Simulation summary

## LaMnAs2 in I4/mmm
r2SCAN results
formation energy per atom: -1.1 eV per atom

## Co1 Pt2 Rh3 in C2/m
r2SCAN results
formation energy per atom: 0.0 eV per atom

## As4 Co6 La1 in P-6m2
r2SCAN results
formation energy per atom: -0.3 eV per atom

## C7H11Cl3O in P-1
r2SCAN+rVV10 results
formation energy per atom: -0.3 eV per atom

## Ca1 La2 Zn2 in P4/mbm
r2SCAN results
formation energy per atom: -0.2 eV per atom

## Ga1 Ti1 V6 in Amm2
r2SCAN results
formation energy per atom: -0.1 eV per atom

## PdAu2Bi4 in C2/m
r2SCAN+rVV10 results
formation energy per atom: -0.1 eV per atom

## Hf2 In5 Mg1 in Pbam
r2SCAN results
formation energy per atom: -0.2 eV per atom

## In1 P3 Rb6 in P1
r2SCAN+rVV10 results
formation energy per atom: -0.5 eV per atom

## F6 Ge1 In2 in P-3m1
r2SCAN results
formation energy per atom: -2.3 eV per atom

## Au5 Ga1 Sn1 in P4/mmm
r2SCAN results
formation energy per atom: 0.0 eV per atom

## Bi2 Pb1 S2 Se2 in R-3m
r2SCAN+rVV10 results
formation energy per atom: -0.5 eV per atom

## C12H19Cl2N3OPd in P-1
r2SCAN+rVV10 results
formation energy per atom: -0.2 eV per atom

## InV9S12 in R-3
r2SCAN results
formation energy per atom: -1.2 eV per atom

## Ag4 Ca3 Si2 in C2/m
r2SCAN results
formation energy per atom: -0.3 eV per atom

## Ba1 H4 Pd1 in Cmcm
r2SCAN results
formation energy per atom: -0.4 eV per atom

## Ba4 Co3 Cu5 O24 Sr4 in P1
r2SCAN+U results
formation energy per atom: -1.7 eV per atom

## As1 C2 Nb3 in P63/mmc
r2SCAN results
formation energy per atom: -0.7 eV per atom

## Rb2HgBrCl3 in Immm
r2SCAN+rVV10 results
formation energy per atom: -1.6 eV per atom

## Rb4MnBr7 in C2/m
r2SCAN+U+rVV10 results
formation energy per atom: -1.6 eV per atom

## LaY3Co in Pm-3m
r2SCAN results
formation energy per atom: 0.0 eV per atom

## As1 Pt5 Y1 in P4/mmm
r2SCAN results
formation energy per atom: -0.8 eV per atom

## Ba3Cu2Zn2As4 in P-3m1
r2SCAN+rVV10 results
formation energy per atom: -0.9 eV per atom

## Co2 Na5 S5 in I4mm
r2SCAN results
formation energy per atom: -1.0 eV per atom

## Ag1 Cl6 Cu2 Pd1 in R-3
r2SCAN+rVV10 results
formation energy per atom: -0.7 eV per atom

## C18H20CuN4O6 in P-1
r2SCAN+rVV10 results
formation energy per atom: -0.2 eV per atom

## Fe1 Pt5 in Amm2
r2SCAN results
formation energy per atom: -0.1 eV per atom

## P2-type NaCoO2
r2SCAN+U results
formation energy per atom: -1.5 eV per atom

## Cr2 K1 O8 Tb1 in P212121
r2SCAN results
formation energy per atom: -2.4 eV per atom

## Ce3Ni13B2 in P6/mmm
r2SCAN results
formation energy per atom: -0.4 eV per atom

## Cu2Ga in Pnma
r2SCAN results
formation energy per atom: -0.1 eV per atom

## Ag1 Sn1 Zn1 in C2/m
r2SCAN results
formation energy per atom: 0.1 eV per atom